Within PBEsol on r2SCAN+rVV10 geometries, rocksalt MgO with 1 substitutional Zr_Mg and 1 V_Mg per 16 f.u. (lowest arrangement found, stress-free, space group I4/mmm, pseudocubic axes a ≤ b ≤ c) (remark: not checked against measurements) is found to have a mean Born effective charge of Mg along a of 1.99 e, a mean Born effective charge of Mg along b of 1.99 e, a mean Born effective charge of Mg along c of 1.99 e, a mean Born effective charge of Zr along a of 4.69 e, a mean Born effective charge of Zr along b of 4.69 e and a mean Born effective charge of Zr along c of 4.51 e.
rocksalt MgO with 2 substitutional Ga_Mg and 1 V_Mg per 16 f.u. (lowest arrangement found, stress-free, space group I4/mmm, pseudocubic axes a ≤ b ≤ c) was studied in PBEsol on r2SCAN+rVV10 geometries (remark: not checked against measurements), where its mean Born effective charge of Mg along a equals 1.99 e, its mean Born effective charge of Mg along b equals 1.99 e, its mean Born effective charge of Mg along c equals 1.95 e, its mean Born effective charge of Ga along a equals 2.83 e, its mean Born effective charge of Ga along b equals 2.83 e and its mean Born effective charge of Ga along c equals 3.43 e.
Within PBEsol on r2SCAN+rVV10 geometries, a rocksalt MgO/BeO (111) superlattice (4 and 2 cation planes in turn, stress-free, space group P21/m, pseudocubic axes a ≤ b ≤ c) (remark: not checked against measurements) is found to have a mean Born effective charge of Mg along a of 1.94 e, a mean Born effective charge of Mg along b of 1.94 e, a mean Born effective charge of Mg along c of 1.96 e, a mean Born effective charge of Be along a of 1.91 e, a mean Born effective charge of Be along b of 1.91 e and a mean Born effective charge of Be along c of 1.58 e.